Computed values

Zr2Ni2In in Cmmm
functional: DFT-r2SCAN
D(EF): 0.63 per eV per atom